First-principles data

[r2SCAN] Ag₂In₄Ga (space group C2/m): nearest-neighbour Ag–Ga distance = 2.79 Å, nearest-neighbour In–Ga distance = 2.86 Å, nearest-neighbour Ag–In distance = 2.87 Å
[r2SCAN] L12 FePt₃: elastic constant C11 = 341 GPa, elastic constant C12 = 205 GPa, elastic constant C44 = 120 GPa
[r2SCAN] Pb₂OsO₆ (space group P2₁/c): mean Bader effective charge QB of Pb = 1.63 e, mean Bader effective charge QB of Os = 2.79 e, mean Bader effective charge QB of O = -1.01 e
[r2SCAN] Sc₃Co (space group P2₁2₁2₁): plasma energy = 1.04 eV, rms Fermi velocity ⟨v_F²⟩^(1/2) = 0.96 ×10⁵ m/s, λ × ρ0 = 49.0 ×10⁻¹⁶ Ω m², lowest free-carrier plasma energy = 1.00 eV, max. plasma freq. = 1.06 eV, resistivity × MFP along the best axis = 43.2 ×10⁻¹⁶ Ω m²
[r2SCAN] Ti₅RhZn₄ (space group P4/mmm): elastic constant C11 = 151 GPa, elastic constant C12 = 131 GPa, elastic constant C13 = 120 GPa, elastic constant C33 = 149 GPa, elastic constant C44 = 81.7 GPa, elastic constant C66 = 97.4 GPa
[r2SCAN+U] Mg₁₄ZnMnO₁₆ (space group Pmmm): magnitude of CQ(Mn) = 15.2 MHz, max. NQR freq. (Mn) = 4.54 MHz
[r2SCAN] Li7CrN4 (space group P42/nmc): nearest-neighbour Cr–N distance = 1.81 Å, nearest-neighbour Li–N distance = 2.03 Å
[r2SCAN+U] MgCr₃Am₄O₁₂ (space group P1̄): D(EF) with spin-orbit interaction = 0.50 per eV per atom
[r2SCAN] Cs₂LiCuH₄ (space group Fddd): cesium 5p occupation number per atom = 6.0, Cs 5p-band center vs. VBM (occupied states) = -9.25 eV, copper 3d occupation number per atom = 9.8, Cu 3d-band center vs. VBM (occupied states) = -1.47 eV, hydrogen 1s occupation number per atom = 1.5, H 1s-band center vs. VBM (occupied states) = -2.74 eV
[HSE06] K₂CdFeCl₆ (space group P1̄): maximum absolute local magnetic moment on Fe (atomic-sphere integration) = 3.59 μB
[r2SCAN+U] rhombohedral La2NiMnO6 (space group R-3): elastic constant C11 = 263 GPa, elastic constant C12 = 144 GPa, elastic constant C13 = 130 GPa, elastic constant C33 = 273 GPa, elastic constant C44 = 83.2 GPa, elastic constant C14 = 6.4 GPa
[r2SCAN+rVV10] NiNF (space group P-3m1): heat of formation = -1.00 eV atom⁻¹